Computed values

[DSH] 6H-zinc sulphide: calculated Eg = 4.06 eV [lab value: band gap = 3.84 eV (6H)]